Calculated properties

We ran DFT (LDA) on a nanosheet of ScSb3Se4Te2 (+2% uniaxial strain in its plane, at right angles to a shortest lattice vector) (remark: doubtful) and found that its ionization potential is 5.9 eV.
We ran DFT (PBEsol) on a nanosheet of indium gallium telluride In3GaTe4 (+0.75% uniaxial strain along a shortest lattice vector) (remark: doubtful) and found that its ionization potential is 5.4 eV.
When a nanosheet of Ge3TeSeS4 (on the lattice of Sn3TeSeS4) is calculated with rSCAN (remark: doubtful), the ionization potential is 6.4 eV.
We ran DFT (r2SCAN) on a nanosheet of Sb2SeS2 (+3% biaxial strain in its plane) and found that its ionization potential is 5.5 eV.